DFT results

| Crystal | System | Theory | Remark | Result |
|---|---|---|---|---|
| V_O + S near the interface of a-Al2O3 on a-InGaZn4O7 | a-Al2O3 side of interface 1, d = 0.1 Å | TASK | one site in one model; a metastable level in HSE06; the glass itself may hold the carrier; the defect moves or rebonds away from this site; its depth differs with its charge; the same calculation in HSE06 missed its lab check | (+2/+1) charge transition level above the VBM of amorphous InGaZn4O7 1.50 eV |
| V_O + N near the interface of a-HfO2 on a-InGaZn4O7 | a-InGaZn4O7 side of interface 1, d = 0.6 Å | TASK | one site in one model; a metastable level in HSE06; the glass itself may hold the carrier; the same calculation in HSE06 missed its lab check | (+1/0) charge transition level above the VBM of amorphous InGaZn4O7 0.60 eV; (0/-1) charge transition level above the VBM of amorphous InGaZn4O7 0.87 eV |